Simulation summary

| Crystal | Symmetry | Theory | Debye temperature from elastic constants [K] |
|---|---|---|---|
| orthorhombic CsFr3Br4F4 | Amm2 | DFT (PBEsol) | 125.9 |
| monoclinic Nb2CP2 | C2/m | rVV10 | 576.4 |
| Rb3Tl2InO6 | C2/m | DFT (PBEsol) | 289.6 |
| rhombohedral Mg3Be4Se2Te5 | R3m | DFT (PBEsol) | 256.4 |